Crystal	Symmetry	Case	Theory	Remark	Result
rhombohedral CMgTi2	R-3m, No. 166	(11-20) facet, 7.7 Å film	r2SCAN+D3(BJ)	-	density of states within about 0.2 eV of the Fermi energy 0.883 states/eV per atom
trigonal OSc6Sn2	P-3m1, No. 164	-	DFT-LDA	-	theoretical band-gap energy 0.00 eV
monoclinic NbP2Ta	C2, No. 5	substitutional Ti impurity at the Ta site (site 2 of 2), 11.1% Ti	r2SCAN meta-GGA	-	lattice constant a 4.709 Å; unit cell dimension b 11.43 Å; unit-cell parameter c 7.443 Å; ⟨d_NN⟩ (dopant site, 6-fold coordination) 2.519 Å; relative variation of the volume per atom -0.086 %
tetragonal Ge3Ir4La2Nb	P-4m2, No. 115	neutral La vacancy, 30-atom cell, from the pure elements	BLYP	doubtful: it includes the strain energy of another functional's geometry	formation enthalpy 3.25 eV
tetragonal MgS4Y8	I4/m, No. 87	-	PET-OMAD-S (machine-learned potential)	-	lowest zone-center optical phonon frequency (negative if imaginary) -265.0 cm^-1
monoclinic Ag6Au2Mn	C2/m, No. 12	-	GGA-PBEsol	without LO-TO splitting	highest phonon wavenumber at q = 0 (without LO–TO splitting) 179 cm^-1
trigonal AsSn2Te	P-3m1, No. 164	substitutional Se impurity at the Te site (site 2 of 2), 1 in 9	N12	-	density of states within about 0.4 eV of the Fermi energy 0.472 states/eV per atom
monoclinic AsIn8N7	Pm, No. 6	neutral In vacancy (site 5 of 8), 32-atom cell, from the pure elements	MACE-MPA-0 (machine-learned potential)	doubtful: the cell, or its vacuum, may be too small for this result	formation enthalpy 3.82 eV
V4MoWNi2	Cmmm	-	PET-OMat-S (machine-learned potential)	-	mixing enthalpy with respect to P4/mmm V2MoNi and P4/mmm V2WNi 0.460 meV per atom
triclinic GeSc5Te5	P-1, No. 2	substitutional Br impurity at the Te site (site 3 of 3), 1 in 15	r2SCAN meta-GGA	-	density of states within about 0.4 eV of the Fermi energy 0.356 states/eV per atom
tetragonal In5Ti2Zr	I4/mmm, No. 139	neutral In vacancy (next to 6 In, 4 Ti and 2 Zr), 32-atom cell	r2SCAN+SOC	-	density of states within about 0.4 eV of the Fermi energy 0.606 states/eV per atom
rhombohedral C5Ti4W4	R3m, No. 160	substitutional Zr impurity at the Ti site (3-fold site), 1 in 8	HSE06 hybrid DFT	-	density of states within about 0.4 eV of the Fermi energy 0.339 states/eV per atom
ScAgV2O7	C2	-	HSE06 hybrid DFT	-	theoretical largest E_g near the Fermi energy 3.164 eV; theoretical energy gap between occupied and unoccupied states 3.164 eV
rhombohedral AgCo2Cu	R3m, No. 160	(11-20) facet, 7.8 Å film	TM	-	density of states within about 0.2 eV of the Fermi energy 0.685 states/eV per atom; spin polarization near the Fermi level -47.21 %; largest local magnetic moment (spin contribution) 1.950 Bohr magnetons
cubic Au2MnZn	Fm-3m, No. 225	(110) facet, 8.9 Å film	WC	-	density of states within about 0.2 eV of the Fermi energy 0.481 states/eV per atom; largest local magnetic moment (spin contribution) 4.117 Bohr magnetons
rhombohedral Ge3Si	R3m, No. 160	substitutional In impurity at the Ge site (site 1 of 6), 1 in 24	r2SCAN+rVV10	doubtful	net magnetic moment of the simulation cell (spin only) 0.398 Bohr magnetons; largest local magnetic moment (spin contribution) 0.038 Bohr magnetons
monoclinic In2La2Pd	C2/m, No. 12	(110) facet, 11.2 Å film	HSE06 hybrid DFT	-	vacuum work function 2.90 eV
Mg5Au3	P63/mcm	Li substituting for Mg (8-fold site), 1 in 20	HSE06 hybrid DFT	doubtful: it includes the strain energy of another functional's geometry	energy of substitution -0.06 eV
Ti2NiAl3	P63/mmc	(10-10) surface, 4.4 Å film	GGA-PBEsol	-	mean nearest-neighbor separation 2.507 Å; distance between the top and bottom atomic planes of the slab 3.059 Å; separation of the closest pair of atoms 2.471 Å
orthorhombic MoSeTe	Pnnm, No. 58	sheet, 1 layer	DFT-LDA	doubtful: it includes the strain energy of another functional's geometry	formation energy per atom -0.38 eV atom⁻¹
tetragonal GePb4Te5	I4, No. 79	(100) facet, 15.0 Å film	vdW-DF2	-	VBM depth below vacuum 5.04 eV
monoclinic AuClCsF2	C2/m, No. 12	(100) facet, 9.4 Å film	HSE06 hybrid DFT	-	theoretical band-gap energy 2.75 eV
BrClZr	-	neutral Cl-on-Br antisite defect in a sheet, 36-atom cell	optB86b-vdW	doubtful	VBM depth below vacuum 4.19 eV
monoclinic C5V2Zr3	C2/m, No. 12	substitutional N impurity at the C site (next to 3 V and 3 Zr), 1 in 15	r2SCAN meta-GGA	-	lattice constant a 10.61 Å; unit cell dimension b 3.213 Å; unit-cell parameter c 7.758 Å; ⟨d_NN⟩ (dopant site, 6-fold coordination) 2.310 Å; relative variation of the volume per atom 0.711 %
monoclinic Cl3FHNa5	Cm, No. 8	-	HSE06 hybrid DFT	-	theoretical band-gap energy 5.23 eV
D019 trititanium aluminide	-	(10-10) facet, 14.8 Å film	PET-OMAD-S (machine-learned potential)	-	E_surf 2.13 J m⁻²
SrSnS2	Pmn21	-	SevenNet-l3i5 (machine-learned potential)	-	average volume per atom 27.1 Å³ per atom
tetragonal HfN6NbTi4	P4mm, No. 99	neutral Ti-on-Nb antisite defect, 48-atom cell, from the pure elements	r2SCAN meta-GGA	doubtful	formation enthalpy -1.69 eV
V4MoPt5	P4/mmm	(110) surface, 7.6 Å film	r2SCAN meta-GGA	-	density of states within about 0.2 eV of the Fermi energy 1.086 states/eV per atom
tetragonal BaPtZn3	I4mm, No. 107	(100) facet, 8.8 Å film	SG4	doubtful: the cells may differ in a second way, such as a distortion that only some of them made, so their differences needn't come from the stated change	density of states within about 0.2 eV of the Fermi energy 0.497 states/eV per atom
orthorhombic CuPd5Sn2	Pbam, No. 55	neutral Pd vacancy (site 3 of 3), 32-atom cell, from the pure elements	MACE-MPA-0 (machine-learned potential)	-	formation enthalpy 1.26 eV
orthorhombic InN4PZn2	Pmn21, No. 31	substitutional Hg impurity at the In site, 1 in 4	DFT-LDA	doubtful: the moment doesn't fit the electron count, so bands are partly filled on this k-mesh	net magnetic moment of the simulation cell (spin only) 0.714 Bohr magnetons; largest local magnetic moment (spin contribution) 0.139 Bohr magnetons